Computed values

formula & functional & remark & E$_{m}$ of the substitutional P–Cu vacancy pair [eV] & migration barrier of the P interstitial or interstitialcy [eV] \\
\hline
P diffusion in bulk Cu & RPBE & the same calculation in r2SCAN missed its lab check & 0.51 & 0.55 \\